Computed values

r²SCAN on r²SCAN+rVV10 geometries predicts that a surface Mo atom (bonded to 10 Mo, and to 2 C of the adsorbate; 0.1 Å above the adsorbate-free surface's top heavy atom) beside intact adsorbed C2H4 on bare Mo(110) surface (surface coverage 0.89 nm⁻²) (remark: at best metastable, as a reacted form is lower) has a Bader charge of Mo (ground state) of 0.31 e and a Bader charge of Mo (with the core hole, counting its charge) of -0.14 e.